DFT results

Calculations on Cu<sub>Mn</sub> in cubic thallium manganese chloride (1 out of 6) with PBEsol yield a net spin moment of the cell of 4 μB and a largest spin moment on one atom of 4.232 μB.

With r²SCAN, we obtain for Cd<sub>Tl</sub> (6-fold site) in Tl<sub>5</sub>Nb<sub>2</sub>S<sub>4</sub>Cl<sub>9</sub> in Immm (1 out of 10) (remark: doubtful) a net spin moment of the cell of 0.335 μB and a largest spin moment on one atom of 0.023 μB.